[rigid-ion Morse (force field)] B-type Sc2O3, uniaxial [001] strain of -1.5%: energy difference ΔE with respect to the unstrained lattice = 2.632 meV/atom, uniaxial stress (+ tensile, − compressive) = -4.785 GPa
[DFT (PBEsol)] CdAl2SeTe3 (P1, #1), +3% strain along the [010] axis, no transverse cell relaxation: energy difference ΔE with respect to the unstrained lattice = 3.693 meV/atom, uniaxial stress (+ tensile, − compressive) = 1.284 GPa
[SevenNet-l3i5+D3(BJ) (machine-learned potential)] Cs2MgH4 (I4/mmm), +1.6% uniaxial strain along [100], other dimensions held: energy difference ΔE with respect to the unstrained lattice = 0.667 meV/atom, uniaxial stress (+ tensile, − compressive) = 0.699 GPa
[PET-MAD-S 1.6 (machine-learned potential)] wurtzite InP (P63mc, #186), +1.5% strain along the [1-100] axis, no transverse cell relaxation: energy difference ΔE with respect to the unstrained lattice = 1.911 meV/atom, uniaxial stress (+ tensile, − compressive) = 1.588 GPa
[PET-OMat-S (machine-learned potential)] KLiPdCl6 (P312), -1.6% biaxial strain in the (11-20) plane: energy difference ΔE with respect to the unstrained lattice = 0.993 meV/atom, average in-plane stress (σxx + σyy)/2 (tensile > 0) = -0.374 GPa
[PET-OMat-S (machine-learned potential)] CdSnAs2 (P-4m2, #115), ε_biax = +2.4% in the (001) plane: energy difference ΔE with respect to the unstrained lattice = 4.544 meV/atom, average in-plane stress (σxx + σyy)/2 (tensile > 0) = 0.956 GPa
[N12] GaNbO4 (F-43m), -0.75% uniaxial strain along [110]: energy difference ΔE with respect to the unstrained lattice = 0.254 meV/atom, uniaxial stress (+ tensile, − compressive) = -0.377 GPa
[SevenNet-l3i5 (machine-learned potential)] inverse perovskite Sr3NSb, ε_biax = -3% in the (001) plane: energy difference ΔE with respect to the unstrained lattice = 16.73 meV/atom, average in-plane stress (σxx + σyy)/2 (tensile > 0) = -3.307 GPa
[MACE-MPA-0 (machine-learned potential)] TiIr (Cmmm, #65), ε_biax = -1.5% in the (001) plane: energy difference ΔE with respect to the unstrained lattice = 7.907 meV/atom, average in-plane stress (σxx + σyy)/2 (tensile > 0) = -5.547 GPa
[SevenNet-l3i5 (machine-learned potential)] CaNi4O8 (R-3m, #166), ε_biax = +1.5% in the (0001) plane: energy difference ΔE with respect to the unstrained lattice = 3.537 meV/atom, average in-plane stress (σxx + σyy)/2 (tensile > 0) = 3.054 GPa
[DFT (PBEsol)] cinnabar-type HgTe, ε_biax = +2% in the (11-20) plane: energy difference ΔE with respect to the unstrained lattice = 4.220 meV/atom, average in-plane stress (σxx + σyy)/2 (tensile > 0) = 1.102 GPa
[DFT (PBEsol)] MgZnHgO3 (P2/m, #10), uniaxial [001] strain of +2%: energy difference ΔE with respect to the unstrained lattice = 1.405 meV/atom, uniaxial stress (+ tensile, − compressive) = 2.210 GPa
[hybrid DFT (HSE06)] La6MnZnN2 (I4/mmm), +2.4% biaxial strain in the (110) plane, other dimensions held (remark: doubtful): energy difference ΔE with respect to the unstrained lattice = 9.998 meV/atom, average in-plane stress (σxx + σyy)/2 (tensile > 0) = 2.383 GPa
[mBEEF] TiO2-II, uniaxial [010] strain of +2.4%: energy difference ΔE with respect to the unstrained lattice = 3.786 meV/atom, uniaxial stress (+ tensile, − compressive) = 5.040 GPa
[DFT (PBEsol)] RbK2InCl4 (P2/m, #10), (001) plane strained biaxially by +1.5%, remaining dimensions unchanged: energy difference ΔE with respect to the unstrained lattice = 1.762 meV/atom, average in-plane stress (σxx + σyy)/2 (tensile > 0) = 0.575 GPa
[DFT (r2SCAN)] CdZn3S3Te (P3m1, #156), +1.5% strain along the [1-100] axis, no transverse cell relaxation: energy difference ΔE with respect to the unstrained lattice = 1.571 meV/atom, uniaxial stress (+ tensile, − compressive) = 1.427 GPa
[r2SCAN+D3(BJ)] epsilon-InSe (P-6m2), +2.25% shear strain between [1-100] and [0001]: energy difference ΔE with respect to the unstrained lattice = 0.432 meV/atom, shear stress τ = 0.210 GPa
[rigid-ion Morse (force field)] Ruddlesden-Popper Sr2TiO4, [100], [001] shear strain component = +3%: energy difference ΔE with respect to the unstrained lattice = 1.886 meV/atom, shear stress τ = 1.461 GPa
[PET-OMat-S (machine-learned potential)] MnAl5 (P-62m), +1.5% biaxial strain in the (0001) plane: energy difference ΔE with respect to the unstrained lattice = 3.470 meV/atom, average in-plane stress (σxx + σyy)/2 (tensile > 0) = 2.632 GPa
[SOGGA] Sc5C3N (P63mc, #186), [0001], [1-100] shear strain component = +4.5%: energy difference ΔE with respect to the unstrained lattice = 2.163 meV/atom, shear stress τ = 1.427 GPa
[DFT (r2SCAN)] Mg2Zn3Te5 (I-4m2, #119), uniaxial [110] strain of -0.75%: energy difference ΔE with respect to the unstrained lattice = 0.174 meV/atom, uniaxial stress (+ tensile, − compressive) = -0.241 GPa
[DFT (r2SCAN)] polar orthorhombic HfO2 (Pca21, #29), (001) plane strained biaxially by -3%, remaining dimensions unchanged: energy difference ΔE with respect to the unstrained lattice = 38.30 meV/atom, average in-plane stress (σxx + σyy)/2 (tensile > 0) = -19.78 GPa
[DFT (PBEsol)] CuInSe2 (P-4m2, #115), (001) plane strained biaxially by +3%, remaining dimensions unchanged: energy difference ΔE with respect to the unstrained lattice = 16.63 meV/atom, average in-plane stress (σxx + σyy)/2 (tensile > 0) = 3.550 GPa
[DFT (r2SCAN)] In3AlP4 (R3m, #160), [11-20], [0001] shear strain component = +2.25%: energy difference ΔE with respect to the unstrained lattice = 1.262 meV/atom, shear stress τ = 0.737 GPa
[optPBE-vdW] β-HgS (F-43m, #216), ε_biax = +1% in the (001) plane: energy difference ΔE with respect to the unstrained lattice = 0.478 meV/atom, average in-plane stress (σxx + σyy)/2 (tensile > 0) = 0.305 GPa
[GFN1-xTB (tight binding)] InGa4PAs4 (R3m, #160), ε_biax = +0.75% in the (0001) plane: energy difference ΔE with respect to the unstrained lattice = 0.975 meV/atom, average in-plane stress (σxx + σyy)/2 (tensile > 0) = 0.853 GPa
[PET-OMat-S (machine-learned potential)] PbCdSn2Sb4 (I-4), +0.8% biaxial strain in the (001) plane: energy difference ΔE with respect to the unstrained lattice = 0.450 meV/atom, average in-plane stress (σxx + σyy)/2 (tensile > 0) = 0.215 GPa
[DFT (LDA)] Ag2HgGeSe2Te2 (Fmm2), +3% uniaxial strain along [100], other dimensions held: energy difference ΔE with respect to the unstrained lattice = 5.490 meV/atom, uniaxial stress (+ tensile, − compressive) = 2.056 GPa
[TM] TiSi2C3 (P3m1, #156), uniaxial [0001] strain of -3%: energy difference ΔE with respect to the unstrained lattice = 12.68 meV/atom, uniaxial stress (+ tensile, − compressive) = -11.98 GPa
[MACE-MPA-0 (machine-learned potential)] In4BAs2PSb2 (Cm, #8), (001) plane strained biaxially by -2.4%, remaining dimensions unchanged: energy difference ΔE with respect to the unstrained lattice = 12.45 meV/atom, average in-plane stress (σxx + σyy)/2 (tensile > 0) = -3.166 GPa
[PET-MAD-S 1.6+D3(BJ) (machine-learned potential)] 1T-HfSe2, [1-100], [11-20] shear strain component = +2.4%: energy difference ΔE with respect to the unstrained lattice = 2.156 meV/atom, shear stress τ = 1.135 GPa
[DFT (r2SCAN)] Cd3Zn3S2Se4 (P3m1, #156), uniaxial [1-100] strain of -0.8%: energy difference ΔE with respect to the unstrained lattice = 0.278 meV/atom, uniaxial stress (+ tensile, − compressive) = -0.453 GPa